Simulation summary

| formula | space group | case | method | remark | result |
|---|---|---|---|---|---|
| Cl substituting for Ni at the coincidence interface of NiAl(110) with N-terminated wurtzite AlN(000-1) | - | one solute atom per 0.93 nm², matched at 8:11 surface cells, rotated by 12.4°, AlN strained by 3.7% and -2.7% | DFT (PBEsol) | not checked against measurements; an idealized interface, with no sites tried inside the AlN; the solute relaxes over 1 Å off that site | segregation energy from a substitutional site in bulk NiAl (negative if bound) (most stable site) -3.13 eV |
| monoclinic HfO2 | P2_1/c | F–Ba defect pair (F_O–Ba_Hf), ground-state configuration in each charge state | DD-r2SCAN | not checked against measurements | relaxation volume (charge -3, Fermi level at the valence band top) 22.7 Å³; relaxation volume (charge -3, Fermi level at the conduction band bottom) 19.0 Å³; slope of the formation energy with tensile biaxial strain in the (001) plane (charge -3, Fermi level at the valence band top) -344 meV/%; slope of the formation energy with tensile strain under uniaxial stress along [100] (charge -3, Fermi level at the valence band top) -188 meV/% |
| bare Mo(110) | - | Cl atom (in Cl2Nb; bonded to Nb, and to Mo of the surface; one of 2 alike) of reacted NbCl5 (split into Cl2Nb (on Mo) and 3 × Cl (on Mo)), coverage 0.89 per nm² | r2SCAN ΔSCF on r2SCAN+rVV10 geometries | not checked against measurements; other products may be lower | core-level Cl 2p3/2 binding-energy shift (relative to Cl bonded to Nb in gaseous NbCl5, a mean over 5 such atoms, after adding the adsorbate-free surface's work function) -2.19 eV; initial-state part of the Cl 2p3/2 shift (relative to Cl bonded to Nb in gaseous NbCl5, a mean over 5 such atoms, after adding the adsorbate-free surface's work function) -0.02 eV; final-state (screening) part of the Cl 2p3/2 shift (relative to Cl bonded to Nb in gaseous NbCl5, a mean over 5 such atoms, after adding the adsorbate-free surface's work function) -2.17 eV |
| molybdenite (MoS2) | P6_3/mmc | W–N defect pair (W_Mo–N_S), 2H polytype, at the measured lattice, charge -1, atom: Mo with 1 N at 2.03 Å and 5 S at 2.41 to 2.42 Å, 2.0 Å from the defect | DFT (r2SCAN) | - | Bader charge of Mo (ground state) 1.39 e; change in the Bader charge of Mo (from the perfect crystal) 0.13 e |
| suspended 6-cation-layer-thick TiO2 membrane cut parallel to the (101) plane of anatase (I41/amd) | - | 2×1, bare, 2 Lu for Ti and 1 O vacancy per cell (39 Å²), dopants in the cation layer just beneath the outermost one | LDA on r2SCAN+rVV10 geometries | the same calculation in r2SCAN+rVV10 missed its lab check | segregation energy from the film's middle (negative if favorable) 0.023 eV per Lu |
| the reaction SiCl4* → SiCl3* + Cl* on Co/Si-terminated CoSi(100) precovered with 2.6 acac per nm² | - | 1.56 nm² cell, acac: acetylacetonate | r2SCAN+rVV10//rev-vdW-DF2 | the same calculation in rev-vdW-DF2 missed its lab check on clean surfaces' barriers; the slab's lower magnetic state isn't used | activation barrier from the adsorbed reactant 1.75 eV; energy of the transition state relative to the gas-phase reactant 1.30 eV |
| O(2×1)/W(110) with threefold-hollow adsorption at θ_O = 0.5 | - | C atom (in C6H14N; bonded to 3 H and C; one of 4 alike) of the adsorbed product of the step SiH3(NiPr2) → SiH3* + NiPr2*, θ = 0.88 nm⁻² | RPBE ΔSCF on r2SCAN+rVV10 geometries | not checked against measurements; the product may have lower forms | core-level C 1s binding-energy shift (relative to C bonded to 3 H and C in gaseous SiH3(NiPr2), after adding the adsorbate-free surface's work function) -0.99 eV |
| the aqueous cleavage of the Sn-N bond of Sn(OH)3-NHSn(OH)3 (a cluster model of the oxidised surface of a nitride of Sn) by HF | - | 3 further explicit waters, etchant at 1 mol/L, a path on which the metal first binds the new group | ωB97M-V/SMD//B3LYP-D4 | this method missed its lab check; includes the metal's uptake of water; the metal may hold too few waters; forms with a further bridge, which can be much lower, were left out | electronic energy of the intermediate relative to the separated reactants (with the bond whole and a new group other than water on the metal) -213.6 kJ/mol; electronic energy of the second transition state relative to the separated reactants (Sn-N breaks and H transfer) -145.1 kJ/mol; electronic energy of the product complex relative to the separated reactants -221.5 kJ/mol |
| bixbyite In2O3 | Ia-3 | Mo–Mg defect pair (Mo_In–Mg_In), charge +1, spin 1/2, on the In site with 6 O at a mean 2.18 Å and the In site with 6 O at a mean 2.19 Å, about C1 symmetry, nucleus: In with 6 O at 2.10 to 2.39 Å, 3.39 Å from the atom with the most spin | PBEsol on HSE06 geometries | rough, as it's sensitive to the k-mesh; the isotropic part lacks core polarization | isotropic ¹¹⁵In hyperfine coupling a 44.0 MHz; axial ¹¹⁵In hyperfine coupling b (A∥ = a + 2b) 0.92 MHz |
| Nb2N | P-31m | Zn incorporated on the N sublattice (Zn_N), lowest-energy inequivalent site, rich limits bounded by the elemental phases or spontaneous vacancy formation, competing compounds not considered | DFT (r2SCAN) | not checked against measurements | solution energy (Nb-rich, Zn from bulk Zn) 3.15 eV; solution energy (N-rich, Zn from bulk Zn) 6.30 eV |
| hydroxylated (0001) slab of wurtzite ZnO (bridging OH: 5.6 nm⁻²) | - | C atom (in C2H5OZn; bonded to 2 H, O and C) of the adsorbed product of the step O-ZnEt* + N2O → O-Zn(OEt)* + N2 (earlier: ZnEt2 binds at O-H and loses Et as C2H6), θ = 0.92 nm⁻² | r2SCAN ΔSCF on r2SCAN+rVV10 geometries | not checked against measurements; the slab has an unscreened polarization field; the product may have lower forms | core-level C 1s binding-energy shift (relative to C bonded to 3 H and C in gaseous ZnEt2) -1.10 eV; initial-state part of the C 1s shift (relative to C bonded to 3 H and C in gaseous ZnEt2) 0.04 eV; final-state (screening) part of the C 1s shift (relative to C bonded to 3 H and C in gaseous ZnEt2) -1.14 eV |
| A-type La2O3 | - | Ni incorporated on the La sublattice (Ni_La), N↑ − N↓ equivalent to 5 μB at q = +2 and 4 μB at q = +1 | DD-r2SCAN | the same atoms are lower as another defect; the spin is unsure; such values missed their lab check | vertical emission energy if radiative (electron capture at charge +2) 3.56 eV; vertical photoionization energy (electron release from charge +1) 5.95 eV |